When CsPb2F5 (I4/mmm) is calculated with r2SCAN+rVV10, the exfoliation energy per unit area is 25.5 meV/Å², the E_exfoliation is 70 meV/atom and the monolayer ionization energy is 5.49 eV.

When a neutral missing oxygen atom in wolframite-type ScNbO4 (Wyckoff position 4g (0.28, 0.39, 0.06), O-rich limit) is calculated with r2SCAN meta-GGA, the ΔEf without atomic relaxation is 6.29 eV and the net magnetic moment change Δμ is 0.0 μB.

We ran r2SCAN+U on the SrNi2F6(10-11) surface (P-31m) (F termination above F and Ni, from the bulk band edges) and found that its VBM depth below vacuum is 7.7 eV.

When sulfur incorporated on the phosphorus sublattice in MoFe2P12 (Pbcn) (8d: 0.2, 0.03, 0.5) is calculated with DD-RSH-CAM (remark: further charges may be stable), the (+/0) charge transition level above the VBM is 0.52 eV and the (+/0) charge transition level below the CBM is 0.01 eV.